compound & space group & case & theory & remark & result \\
\hline
hexagonal AlC$_3$Hf$_2$Ta$_2$ & P6$_3$/mmc & - & DFT-PBEsol & - & average DOS within approximately ±0.4 eV of the Fermi level 0.250 states/eV per atom \\
NbS$_3$-I & - & silicon incorporated on the sulfur sublattice (site 4 of 6), 1 out of 24 & r2SCAN+rVV10 & - & substitution energy 2.94 eV \\
zinc-blende HgSe & F-43m & - & DFT-HSE06 & - & calculated ε(lowest unoccupied) − ε(highest occupied) 0.000 eV \\
tetragonal FeO$_6$Pb$_2$Ta (100) & I4/m & d$_{slab}$ = 5.6 Å & rMS-RPBEl & not the ground state; doubtful: it includes the strain energy of another functional's geometry & E$_{surf}$ 0.25 J m-2 \\
monoclinic S$_5$SeTe$_2$Zr$_4$ & Pm & nanosheet, 1L & rVV10 & doubtful & electron work function 5.20 eV \\
triclinic Nb$_3$O$_{12}$Sn$_2$Ta & P1 & - & DFT-HSE06 & - & average volume per atom 13.0 Å³/atom \\
tetragonal CaMg$_3$Sr$_2$ (110) & P4/mmm & d$_{slab}$ = 11.5 Å & r2SCAN+rVV10 & - & electron work function 2.96 eV \\
orthorhombic Ga$_2$MnO$_8$W & Cmmm & neutral oxygen vacancy (next to 2 Ga and 1 W), 24-atom supercell, referenced to the pure elements & DFT-PBEsol & - & E$_{form}$ 4.17 eV \\
trigonal AgCu$_2$In$_2$Ni (11$\bar{2}$0) & P3m1 & d$_{slab}$ = 6.6 Å & HISS & - & calculated E$_{gap}$ 0.00 eV \\
rhombohedral ScSe$_2$Y & R$\bar{3}$m & - & OFR2 & - & average DOS within approximately ±0.4 eV of the Fermi level 0.572 states/eV per atom \\
InGaAsSb & Cm & neutral In-on-Sb antisite (next to 2 Ga and 2 In), 36-atom cell, from the pure elements & DFT-HSE06 & - & E$_{form}$ 1.64 eV \\
hexagonal Al$_3$IrRu$_2$Sc$_3$ (10$\bar{1}$0) & P$\bar{6}$2m & d$_{slab}$ = 11.7 Å & rev-vdW-DF2 & doubtful: it includes the strain energy of another functional's geometry & E$_{surf}$ 1.77 J m-2 \\